{"formula": "shorted metal-ferroelectric-metal structure of Pca2_1 Hf0.5Zr0.5O2(001) with Ru(0001) as top and bottom electrodes", "case": "8 cation planes thick, ordered alloy, hcp Ru strained to fit the film, abrupt single-domain model, polarization counted from cubic fluorite, polarized from bottom to top, with one O vacancy in the outermost layer at the top interface, one per 79 Å², neutral cell, planes counted from the interface that the polarization points away from", "xc": "r²SCAN+rVV10", "remark": "not checked against measurements; the electrode is strained by up to 5.9%", "layer-projected DOS at the Fermi energy, cation layer 7 [per eV per cation]": 0.0073, "layer-projected DOS at the Fermi energy, cation layer 8 [per eV per cation]": 0.16}
{"formula": "wurtzite-structured Al0.86Sc0.14N(0001) thin film with nitrogen-terminated MoN(0001) top and bottom electrodes shorted together", "case": "8 cation monolayers, ordered supercell with zigzag chains of the less abundant cation, NiAs-type MoN strained to match the film in-plane, atomically abrupt single-domain model, layers indexed from the P-tail interface", "xc": "r²SCAN+rVV10", "remark": "not checked against measurements; an electrode reconstructed", "layer-projected DOS at the Fermi energy, cation layer 7 [per eV per cation]": 0.0025, "layer-projected DOS at the Fermi energy, cation layer 8 [per eV per cation]": 0.0031}
{"formula": "shorted metal-ferroelectric-metal structure of Pca2_1 ZrO2(001) with Mo(110) as top and bottom electrodes", "case": "8 cation planes thick, bcc Mo strained to fit the film, abrupt single-domain model, polarization counted from cubic fluorite, with 1/2 H added for each outermost cation at its top interface, polarized away from the top interface, planes counted from the interface that the polarization points away from", "xc": "r²SCAN+rVV10", "remark": "not checked against measurements", "layer-projected DOS at the Fermi energy, cation layer 7 [per eV per cation]": 0.0075, "layer-projected DOS at the Fermi energy, cation layer 8 [per eV per cation]": 0.15}
{"formula": "ferroelectric Pca2_1 Hf0.5Zr0.5O2(001) film sandwiched between Ti-terminated TiN(111) electrodes under short-circuit conditions", "case": "8 cation planes thick, ordered alloy, rock-salt TiN strained to fit the film, single domain, polarization counted from cubic fluorite, with Sn in place of all the outermost cations at its top interface, polarized toward the top interface, planes counted from the interface that the polarization points away from", "xc": "r²SCAN+rVV10", "remark": "not checked against measurements; an interface reacted", "layer-projected DOS at the Fermi energy, cation layer 7 [per eV per cation]": 0.011, "layer-projected DOS at the Fermi energy, cation layer 8 [per eV per cation]": 0.095}